First-principles data

formula; symmetry; system; functional; remark; result
bixbyite In2O3; Ia-3; Sn on In's site next to interstitial O, charge -1, on the In site with 6 O at 2.13 to 2.23 Å, atom: In with 7 O at 2.15 to 2.52 Å, 2.2 Å from the defect; PBEsol ΔSCF on r2SCAN geometries; such values missed their lab check, which had only other elements; "In 3d core-level shift relative to the same site in the perfect crystal -0.55 eV; In 3d core-level binding energy shift relative to the average over In sites in the perfect crystal -0.54 eV"
reduced-density amorphous InGaZnO4 (ρ = 5.24 g cm⁻³); -; "In atom (with a share of the trapped electrons; neighbours O at 2.05, 2.10, 2.15 and 2.22 Å; nearest metal In at 2.81 Å; 5.82 Å from the defect) at an O vacancy holding one H (charge -1; as H on metal; the missing O was bonded to 2 Ga and 1 Zn; nearest metals Ga at 1.8 Å, Zn at 2.0 Å, Ga at 2.8 Å, Zn at 3.1 Å and Zn at 3.6 Å)"; r2SCAN ΔSCF; "not checked against measurements; a learned potential made the glass; it may ionize in a larger cell; metals trap two of the electrons, and in HSE06 such forms are almost never as stable as charge +1; without the cell's charged background, about 0.2 eV higher per unit of positive charge"; ΔE_B(In 3d) with respect to the pristine-film In average -0.74 eV
amorphous In-Ga-O with In:Ga = 1:1; -; "In atom (neighbours O at 2.06, 2.09, 2.12, 2.15 and 2.39 Å; nearest metal In at 3.29 Å; 2.2 Å from the defect) at an O vacancy (charge +2; the missing O was bonded to 2 In and 1 Ga; nearest metals In at 2.2 Å, In at 2.2 Å, Ga at 2.3 Å, Ga at 3.5 Å and Ga at 3.5 Å)"; LAK ΔSCF on r2SCAN geometries; "not checked against measurements; a learned potential made the glass; without the cell's charged background, about 0.2 eV higher per unit of positive charge"; ΔE_B(In 3d) with respect to the pristine-film In average 0.67 eV
a-InGaZnO (In:Ga:Zn = 5:1:3); -; "In atom (neighbours O at 2.13, 2.23, 2.24, 2.25, 2.26 and 2.29 Å; nearest metal Ga at 3.34 Å; 2.57 Å from the defect) at interstitial H (charge +1; as a hydroxyl; nearest metals In at 2.6 Å, Zn at 2.6 Å, In at 2.6 Å, In at 2.6 Å and In at 2.7 Å)"; r2SCAN ΔSCF; "not checked against measurements; a learned potential made the glass; without the cell's charged background, about 0.2 eV higher per unit of positive charge"; ΔE_B(In 3d) with respect to the pristine-film In average 0.28 eV
a-InGaZnO (In:Ga:Zn = 2:1:1); -; "In atom (neighbours O at 2.17, 2.20, 2.21, 2.28 and 2.32 Å; H at 1.79 Å; nearest metal Zn at 2.93 Å; 1.79 Å from the defect) at interstitial H (charge -1; as H on metal; nearest metals In at 1.8 Å, Zn at 2.0 Å, In at 2.8 Å, In at 2.9 Å and Ga at 2.9 Å)"; HSE06 ΔSCF on r2SCAN geometries; "not checked against measurements; a learned potential made the glass; usually not the lowest form at this charge; without the cell's charged background, about 0.2 eV higher per unit of positive charge"; ΔE_B(In 3d) with respect to the pristine-film In average -0.16 eV
a-InGaZnO (In:Ga:Zn = 1:1:2); -; "In atom (neighbours O at 2.17, 2.24, 2.27, 2.31 and 2.37 Å; H at 1.76 Å; nearest metal In at 3.33 Å; 1.76 Å from the defect) at an O vacancy holding two H (charge 0; as two H on metals; the missing O was bonded to 2 In and 2 Zn; nearest metals Zn at 1.8 Å, In at 2.2 Å, In at 2.4 Å, Zn at 3.0 Å and Ga at 3.4 Å)"; r2SCAN ΔSCF; "not checked against measurements; a learned potential made the glass"; ΔE_B(In 3d) with respect to the pristine-film In average 0.12 eV
a-InGaZnO (In:Ga:Zn = 1:1:4); -; "In atom (with a share of the trapped electrons; neighbours O at 2.21, 2.26, 2.31 and 2.65 Å; nearest metal Zn at 2.97 Å; 2.1 Å from the defect) at an O vacancy holding one H (charge -1; as H on metal; the missing O was bonded to 1 In, 1 Ga and 1 Zn; nearest metals Ga at 2.0 Å, In at 2.1 Å, Zn at 2.4 Å, In at 3.2 Å and Zn at 3.5 Å)"; HSE06 ΔSCF on r2SCAN geometries; "not checked against measurements; a learned potential made the glass; it may ionize in a larger cell; metals trap two of the electrons, and in HSE06 such forms are almost never as stable as charge +1; without the cell's charged background, about 0.2 eV higher per unit of positive charge"; ΔE_B(In 3d) with respect to the pristine-film In average -1.16 eV
a-InGaZnO (In:Ga:Zn = 10:1:1); -; "In atom (with a share of the trapped electrons; neighbours O at 2.16, 2.19, 2.22, 2.25 and 2.43 Å; nearest metal In at 3.01 Å; 2.09 Å from the defect) at an O vacancy (charge 0; the missing O was bonded to 3 In; nearest metals In at 1.4 Å, In at 2.1 Å, In at 2.2 Å, In at 3.2 Å and In at 3.6 Å)"; LAK ΔSCF on r2SCAN geometries; "not checked against measurements; a learned potential made the glass"; ΔE_B(In 3d) with respect to the pristine-film In average -0.09 eV
amorphous In-Ga-Zn oxide (In:Ga:Zn = 3:2:1); -; "In atom (with a share of the trapped electrons; neighbours O at 2.16, 2.18, 2.20, 2.22 and 2.33 Å; nearest metal Zn at 3.13 Å; 1.8 Å from the defect) at an O vacancy (charge 0; the missing O was bonded to 2 In and 1 Ga; nearest metals In at 1.7 Å, In at 1.8 Å, Ga at 2.4 Å, In at 3.0 Å and Ga at 3.4 Å)"; LAK ΔSCF on r2SCAN geometries; "not checked against measurements; a learned potential made the glass"; ΔE_B(In 3d) with respect to the pristine-film In average -0.33 eV
amorphous In-Ga-O with In:Ga = 2:1; -; "In atom (neighbours O at 2.15, 2.16, 2.22, 2.33, 2.38 and 2.63 Å; H at 1.82 Å; nearest metal Ga at 3.12 Å; 1.82 Å from the defect) at an O vacancy holding one H (charge +1; as H on metal; the missing O was bonded to 2 In and 1 Ga; nearest metals In at 2.0 Å, In at 2.1 Å, Ga at 2.8 Å, In at 3.1 Å and Ga at 3.2 Å)"; r2SCAN ΔSCF; "not checked against measurements; a learned potential made the glass; includes a lasting rearrangement of the glass; without the cell's charged background, about 0.2 eV higher per unit of positive charge"; ΔE_B(In 3d) with respect to the pristine-film In average -0.30 eV
a-InGaZnO (In:Ga:Zn = 2:1:2); -; "In atom (neighbours O at 2.03, 2.04, 2.10, 2.22 and 2.53 Å; nearest metal Zn at 3.04 Å; 2.27 Å from the defect) at an O vacancy (charge +2; the missing O was bonded to 2 In and 2 Zn; nearest metals Zn at 1.8 Å, In at 2.3 Å, Zn at 2.9 Å, In at 2.9 Å and Zn at 3.2 Å)"; HSE06 ΔSCF on r2SCAN geometries; "not checked against measurements; a learned potential made the glass; without the cell's charged background, about 0.2 eV higher per unit of positive charge"; ΔE_B(In 3d) with respect to the pristine-film In average 0.20 eV
a-Al2O3 on a-InGaZnO4; -; "In atom (bonded to 4 O at 2.08 to 2.16 Å and 1 F at 2.30 Å; bonded to the added F; 0.6 Å into the amorphous Al2O3 from the interface) at an O vacancy with added F (charge +1; 2.3 Å into the amorphous Al2O3 from the interface) in a stack"; PBEsol ΔSCF on HSE06 geometries; "atoms' shifts narrowly missed their lab check; one small model of the interface; the band offset between the layers probably has the wrong sign"; "In 3d CLS vs. mean BE inside defect-free a-InGaZnO4 0.53 eV; initial-state In 3d CLS vs. the mean line of the defect-free a-InGaZnO4 interior 0.33 eV; final-state shift ΔE_FS(In 3d) vs. the mean line inside a-InGaZnO4 without the defect 0.20 eV"
a-InGaZnO (In:Ga:Zn = 3:1:1); -; "In atom (with a share of the trapped electrons; neighbours O at 2.16, 2.22, 2.25, 2.32 and 2.33 Å; nearest metal In at 2.88 Å; 1.8 Å from the defect) at an O vacancy (charge 0; the missing O was bonded to 3 In; nearest metals In at 1.7 Å, In at 1.8 Å, In at 2.2 Å, In at 3.2 Å and Ga at 3.6 Å)"; LAK ΔSCF on r2SCAN geometries; "not checked against measurements; a learned potential made the glass"; ΔE_B(In 3d) with respect to the pristine-film In average -0.37 eV
a-InGaZnO (In:Ga:Zn = 2:1:3); -; "In atom (neighbours O at 1.99, 2.02, 2.12, 2.18 and 2.56 Å; nearest metal Zn at 3.20 Å; 2.36 Å from the defect) at an O vacancy (charge +2; the missing O was bonded to 1 In, 1 Ga and 2 Zn; nearest metals Zn at 2.1 Å, Zn at 2.1 Å, In at 2.4 Å, Ga at 2.6 Å and In at 3.0 Å)"; HSE06 ΔSCF on r2SCAN geometries; "not checked against measurements; a learned potential made the glass; without the cell's charged background, about 0.2 eV higher per unit of positive charge"; ΔE_B(In 3d) with respect to the pristine-film In average -0.05 eV
a-InGaZnO (In:Ga:Zn = 2:2:1); -; "In atom (with a share of the trapped electrons; neighbours O at 2.10, 2.15, 2.21 and 2.53 Å; nearest metal In at 2.83 Å; 4.74 Å from the defect) at interstitial H (charge -1; as a hydroxyl; nearest metals Ga at 2.4 Å, In at 2.6 Å, In at 2.7 Å, In at 3.2 Å and In at 3.2 Å)"; LAK ΔSCF on r2SCAN geometries; "not checked against measurements; a learned potential made the glass; metals trap two of the electrons, and in HSE06 such forms are almost never as stable as charge +1; includes a lasting rearrangement of the glass; without the cell's charged background, about 0.2 eV higher per unit of positive charge"; ΔE_B(In 3d) with respect to the pristine-film In average -0.57 eV
a-InGaZnO (In:Ga:Zn = 1:2:1); -; "In atom (neighbours O at 2.08, 2.08, 2.14, 2.19 and 2.20 Å; nearest metal Ga at 3.23 Å), non-defective cell, melt-quench realization 3"; LAK ΔSCF on r2SCAN geometries; "not checked against measurements; a learned potential made the glass"; ΔE_B(In 3d) with respect to the pristine-film In average 0.36 eV